non-crystalline In-Ga oxide of metal composition In:Ga = 3:1, O atom (bonded to 4 In at 2.15 to 2.38 Å), no defects, quench #1 by HSE06 on r2SCAN geometries (remark: such values missed their lab check; a learned potential made the glass) => ¹⁷O QCC (C_Q) 1.85 MHz
reduced-density amorphous InGaZnO4 (ρ = 5.53 g cm⁻³), O atom (bonded to 1 In, 1 Ga and 1 Zn; to 2 In, 1 Ga and 1 Zn without the defect; 3.95 Å from the defect) at interstitial H (charge +1; as a hydroxyl; nearest metals In at 2.6 Å, In at 2.6 Å, Ga at 2.8 Å, Zn at 3.1 Å and In at 3.1 Å) by LAK on r2SCAN geometries (remark: such values missed their lab check; a learned potential made the glass; includes a lasting rearrangement of the glass) => ¹⁷O QCC (C_Q) 3.86 MHz
amorphous oxide with a metal composition of In:Ga:Zn = 4:2:3, O atom (bonded to 1 In, 1 Ga and 1 Zn at 1.79 to 2.03 Å), no defects, quench #4 by DFT (r2SCAN) (remark: such values missed their lab check; a learned potential made the glass) => ¹⁷O QCC (C_Q) 3.56 MHz, asymmetry parameter of the nuclear quadrupole interaction 0.19
non-crystalline In-Zn oxide of metal composition In:Zn = 1:1, O atom (bonded to 1 In and 2 Zn; 3.40 Å from the defect) at an O vacancy holding one H (charge +1; as H on metal; the missing O was bonded to 3 In and 1 Zn; nearest metals In at 2.0 Å, In at 2.3 Å, In at 2.5 Å, Zn at 2.6 Å and Zn at 2.6 Å) by LAK on r2SCAN geometries (remark: such values missed their lab check; a learned potential made the glass) => ¹⁷O QCC (C_Q) 2.84 MHz